The reaction AlCH3(g) + H* → AlH(CH3)* (insertion in a surface bond) at a surface C atom at a step's edge on H-passivated 4H-SiC(0001) surface with bilayer steps (2.62 nm² surface cell) was studied in transition-state theory on rev-vdW-DF2//r2SCAN+rVV10 (remark: not checked against measurements; a barrierless path may exist), where its lg(r/s⁻¹) per free surface site, gas → TS, 1 Torr, 1100 °C equals 0.0, its lg(r/s⁻¹) per free surface site, gas → TS, 1 Torr, 1350 °C equals 0.6 and its lg(r/s⁻¹) per free surface site, gas → TS, 1 Torr, 1600 °C equals 1.1.
Within binary-encounter-Bethe (BEB) theory on G0W0 levels//ωB97X-D3(BJ), gaseous WF(NH2) (name: amidofluorotungsten) (remark: not checked against measurements; a ground state's spin is unsure) is found to have a total ionisation cross section σ_ion for 8 eV electrons of 0.204 Å², a total ionisation cross section σ_ion for 10 eV electrons of 1.01 Å², a total ionisation cross section σ_ion for 12 eV electrons of 1.91 Å², a total ionisation cross section σ_ion for 15 eV electrons of 3.19 Å², a total ionisation cross section σ_ion for 20 eV electrons of 5.25 Å² and a total ionisation cross section σ_ion for 30 eV electrons of 7.88 Å².
Within r2SCAN+rVV10//rev-vdW-DF2, an adlayer of atomic N on Al/Cu-terminated θ-CuAl2(101) (1.41 nm² cell) (remark: not checked against measurements; the surface itself rearranges; may be far too high, as forms that rebuild the surface were set aside) is found to have an integral formation energy per adsorbate at 10.7 nm⁻², referred to gaseous N₂ of -1.16 eV, an integral formation energy per adsorbate at 11.4 nm⁻², referred to gaseous N₂ of -1.11 eV and an integral formation energy per adsorbate at 12.1 nm⁻², referred to gaseous N₂ of -1.11 eV.
Within LAK with a full core hole on r2SCAN geometries, an O atom (of a hydroxyl; neighbours Zn at 2.04 Å (which has 4 O), Zn at 2.06 Å (4 O), In at 2.47 Å (6 O); H at 0.989 Å; 0.99 Å from the defect) at interstitial H (charge +1; as a hydroxyl; nearest metals Zn at 2.4 Å, Zn at 2.4 Å, Zn at 2.5 Å, In at 2.7 Å and Zn at 2.7 Å) in amorphous indium-zinc oxide (1:5 In:Zn) (remark: such values missed their lab check; a learned potential made the glass) is found to have a chemical shift of the O K absorption edge onset vs. the same atom with the defect absent of 1.84 eV and a centre-of-gravity shift of the O K-edge absorption spectrum with respect to the same atom in the defect-free cell of 1.16 eV.
Te-substituted 4H-SiC (P63mc, dopant concentration 7.6×10²⁰ cm⁻³, 1.56% of C positions) (periodic array of neutral dopants, site beside 4 Si (hexagonal), at the undoped r2SCAN lattice, second-lowest competing form, moved to the site beside 4 Si (quasi-cubic), site symmetry m) was studied in r2SCAN meta-GGA (remark: not checked against measurements), where its energy relative to the preferred form with site symmetry m equals 0.22 eV, its avg. NN bond length at the Te atom equals 2.391 Å, its shortest Te nearest-neighbor distance equals 2.351 Å, its longest bond length around Te equals 2.503 Å and its displacement Δr of Te relative to the host lattice site equals 0.16 Å.
Within HSE06 hybrid DFT, an oxygen vacancy (V_O) in the vicinity of the β-Ga₂O₃(010)/amorphous SiO₂ interface (a-SiO₂ side, 5.8 Å from interface 1, site with 2 Si nearest neighbors) (remark: one site in one model; includes a wider rearrangement of the stack; not converged with the cell's size; this method missed its lab check) is found to have a Fermi-level position of the +2/0 charge-state crossover above the β-Ga₂O₃ VBM of 2.42 eV, a transition level below conduction band of β-Ga2O3 (+2/0) of 1.77 eV, a (+2/0) charge transition level above the VBM of amorphous SiO₂ of 2.71 eV and a trap depth below the conduction band of amorphous SiO₂, +2/0 transition of 4.76 eV.
Th transport along the Σ11 (113)/[11̄0] symmetric tilt grain boundary in face-centred cubic Ir was studied in GGA-PBEsol (remark: the same calculation in r2SCAN missed its lab check), where its E_seg relative to the most stable bulk Ir site (negative = bound) equals -2.60 eV.
An In atom (bonded to 5 O; to 6 O without the defect; 2.88 Å from the defect) at an O vacancy (charge 0; the missing O was bonded to 3 In and 1 Zn; nearest metals Zn at 1.6 Å, In at 2.0 Å, In at 2.0 Å, In at 2.9 Å and In at 3.1 Å) in amorphous In-Zn oxide (In:Zn = 1:1) was studied in HSE06 on r2SCAN geometries (remark: such values missed their lab check, which had only other elements; a learned potential made the glass), where its nuclear quadrupole interaction constant C_Q(¹¹⁵In) equals 146 MHz.
Within r2SCAN meta-GGA, a Ga atom (bonded to 5 O; 3.68 Å from the defect) at interstitial H (charge -1; as H on metal; nearest metals Ga at 1.6 Å, Ga at 2.1 Å, Ga at 2.5 Å, Ga at 3.0 Å and Ga at 3.7 Å) in amorphous gallium-zinc oxide (5:1 Ga:Zn) (remark: such values missed their lab check; a learned potential made the glass; usually not the lowest form at this charge; includes a lasting rearrangement of the glass) is found to have a C_Q (e²qQ/h) of ⁷¹Ga of 7.1 MHz and an asymmetry parameter η of the electric field gradient tensor of 0.84.
Within PBE0-D3(BJ)/SMD//B3LYP-D4, the aqueous cleavage of the Si-N bond of SiF3-NHCH3 (a cluster model of SiCN) by HF (3 further explicit waters, etchant at 1 mol/L, associative path) (remark: this method missed its lab check) is found to have a TS4 free energy relative to the separate reactants at 25 °C (Si-N breaks, 3 H transfers) of -0.2 kJ mol⁻¹ and a relative Gibbs energy of the post-reaction complex (25 °C, separated reactants as zero) of -101.6 kJ mol⁻¹.
A W_Hf-Hᵢ pair in ordered Hf₀.₅Zr₀.₅O₂ [No. 7] (spin-polarized, total moment 1 μB at charge state -2 and 0 μB at charge state -3, not the lowest-energy structure but a metastable one at charge state -2) was studied in r2SCAN meta-GGA (remark: such energies were too low in their lab check), where its vertical photoionization energy for electron emission from charge state -3 equals 1.33 eV.
F on N's site next to Li on Ga's site in wurtzite GaN [P63mc] (charge 0, atom: F with 3 Ga at 2.11 to 2.16 Å and 1 Li at 2.23 Å, part of the defect) was studied in r2SCAN meta-GGA, where its F Bader charge q (ground state) equals -0.82 e.